{"compound": "AlB2-type yttrium disilicide", "system": "shear strain of +3.38% between the [11̄00] and [112̄0] directions", "method": "r²SCAN", "remark": "doubtful: the k-mesh, or the interpolation on it, may be too coarse", "energy difference ΔE with respect to the unstrained lattice [meV/atom]": -2.316, "shear stress [GPa]": -0.660}
{"compound": "gold (Au)", "system": "biaxially strained by +1.5% in the (111) plane", "method": "EAM (force field)", "energy difference ΔE with respect to the unstrained lattice [meV/atom]": 4.398, "average in-plane stress (tensile positive) [GPa]": 2.678}